Calculated properties

crystal & system & functional & remark & result \\
\hline
bare W(110) & reaction [C5H4N]* + Hf(NMe2)4 → NMe2* + [C5H4N]Hf(NMe2)3* (Hf(NMe2)4 = tetrakis(dimethylamido)hafnium) at a full inhibitor layer of pyridine (bound by pyridine → C5H4N* + ½ H2; 4.7 per nm²), less one molecule per cell,, 1.48 nm² cell & rev-vdW-DF2//r2SCAN+rVV10 & not checked against measurements & reaction energy to the adsorbed products, relative to the separated reactants -0.12 eV \\
In(CH3)3 adsorbate on the bare Al(111) surface & coverage 0.91 per nm², intact & r2SCAN+rVV10 & at best metastable, as a reacted form is lower in r2SCAN+rVV10 & shortest In(adsorbate)-Al(surface) bond length 3.16 Å; largest In-C bond length change, adsorbed minus free molecule 0.038 Å \\
GeH2⁻ + Br dissociation channel of electron attachment to an isolated GeH2Br molecule & - & B2GP-PLYP-D3(BJ)//ωB97X-D3(BJ) & not checked against measurements & thermochemical onset at 0 K 1.46 eV \\
amorphous HfO2 with 6.7 OH per nm² & dichlorobis(cyclopentadienyl)hafnium adsorbed, 1.19 nm² cell & transition-state theory on ωB97M-V//r2SCAN+rVV10 & not checked against measurements; one patch of a glass that a learned potential made & activation energy for molecular desorption from the Arrhenius equation at 250 °C 1.40 eV; 150 °C rate constant for desorption as the intact molecule, as log10(k/s⁻¹) 0.9; 250 °C rate constant for desorption as the intact molecule, as log10(k/s⁻¹) 4.1; 350 °C rate constant for desorption as the intact molecule, as log10(k/s⁻¹) 6.3; 450 °C rate constant for desorption as the intact molecule, as log10(k/s⁻¹) 7.8 \\